{"formula": "Ru5Pt3", "sg": "P-6m2", "xc": "DFT (PBEsol)", "volume per atom [Å3/atom]": 14.0}